Simulation summary

orthorhombic LiCu₅Al₆Te₁₂ (P222₁)
functional: a photovoltaic cell's simulation (drift-diffusion, with HSE06's gap and AMSET on r2SCAN's bands)
η_PV (520 nm laser illumination): 58.5 %
J–V curve fill factor at a laser wavelength of 520 nm: 86 %
zero-bias spectral responsivity (SR) at a laser wavelength of 520 nm: 396 mA/W
open-circuit voltage under 520 nm laser illumination: 1.72 V

AgGa3As2Se2 (P-4m2)
functional: a photovoltaic cell's simulation (drift-diffusion, with HSE06's gap and AMSET on r2SCAN's bands)
η_PV (520 nm laser illumination): 16.8 %
J–V curve fill factor at a laser wavelength of 520 nm: 75 %
zero-bias spectral responsivity (SR) at a laser wavelength of 520 nm: 395 mA/W
open-circuit voltage under 520 nm laser illumination: 0.56 V